Crystal & Space group & Case & Functional & Result \\
\hline
NbMo & P4/nmm & - & r2SCAN meta-GGA & density of states within about 0.2 eV of the Fermi energy 0.603 states/eV per atom \\
tetragonal Ga₃CrTi₄ & No. 139 & (100) face, 4.3 Å film & r2SCAN meta-GGA & density of states within about 0.2 eV of the Fermi energy 1.147 states/eV per atom \\
hexagonal Co₂AsTe₂ & No. 194 & 2D sheet, 2 layers & DFT-LDA & density of states within about 0.2 eV of the Fermi energy 0.574 states/eV per atom \\
monoclinic TaHf₂Te₆ & No. 12 & 2D sheet, 2 layers & rev-vdW-DF2 & density of states within about 0.2 eV of the Fermi energy 0.459 states/eV per atom \\
monoclinic AlAg₂ & No. 15 & - & BEEF-vdW & density of states within about 0.2 eV of the Fermi energy 0.308 states/eV per atom \\
YRh2Sn & P63/mmc & (10-10) surface, 7.7 Å film & r2SCAN meta-GGA & density of states within about 0.2 eV of the Fermi energy 0.759 states/eV per atom \\
MgInBi & Pnma & (001) surface, 12.8 Å film & HSE06 hybrid DFT & density of states within about 0.2 eV of the Fermi energy 0.193 states/eV per atom \\
rhombohedral Ga₂In₂PSb₃ & No. 166 & - & GGA-PBEsol & density of states within about 0.2 eV of the Fermi energy 0.451 states/eV per atom; Voigt–Reuss–Hill shear modulus 25.70 GPa; aggregate Young's modulus Y (VRH) 68.05 GPa; elastic constant C11 100.5 GPa; elastic constant C12 39.24 GPa; elastic constant C13 52.86 GPa \\
rhombohedral Mo₂W₂Nb₃ & No. 166 & (101̄1) face, 3.8 Å film & HISS & density of states within about 0.2 eV of the Fermi energy 0.843 states/eV per atom \\
monoclinic Ni₂Co₃O₈ & No. 12 & (100) face, 4.4 Å film & r2SCAN+rVV10 & density of states within about 0.2 eV of the Fermi energy 0.319 states/eV per atom; near-EF spin polarization -27.50 %; maximum atom-resolved spin moment 1.494 Bohr magnetons \\
VMo2 & I4/mmm & (001) surface, 9.2 Å film & DFT-LDA & density of states within about 0.2 eV of the Fermi energy 1.647 states/eV per atom \\
monoclinic Ni₅Pt₂ & No. 12 & (100) face, 4.0 Å film & HSE06 hybrid DFT & density of states within about 0.2 eV of the Fermi energy 0.150 states/eV per atom; near-EF spin polarization 53.92 %; maximum atom-resolved spin moment 1.360 Bohr magnetons \\
cubic PdIrLa₂ & No. 225 & (110) face, 5.0 Å film & GGA-PBEsol & density of states within about 0.2 eV of the Fermi energy 0.595 states/eV per atom \\
hexagonal Rh₅Cr & No. 189 & (101̄0) face, 4.0 Å film & LDA+SOC & density of states within about 0.2 eV of the Fermi energy 1.841 states/eV per atom; maximum atom-resolved spin moment 1.698 Bohr magnetons; maximum on-site orbital magnetic moment (absolute value) 0.025 Bohr magnetons \\
tetragonal VBa₂O₄ & No. 139 & (001) face, 19.9 Å film & DFT-LDA & density of states within about 0.2 eV of the Fermi energy 0.406 states/eV per atom; near-EF spin polarization 81.11 %; maximum atom-resolved spin moment 0.652 Bohr magnetons \\
monoclinic Ta₂Hf₃Se₁₀ & No. 12 & 2D sheet, 2 layers & BEEF-vdW & density of states within about 0.2 eV of the Fermi energy 0.355 states/eV per atom \\